DFT results

## V6RuCo (Pm-3), Ni substituting for Co, 1 in 4
MACE-MPA-0 (machine-learned potential) results
substitution energy: 0.09 eV

## hexagonal Bi$_2$Si$_3$O$_9$ (No. 176), Re$_{\mathrm{Si}}$ center, substituted fraction x = 1/6
DFT-PBEsol results
remark: doubtful: two programs disagree under PBEsol
substitution energy: 6.91 eV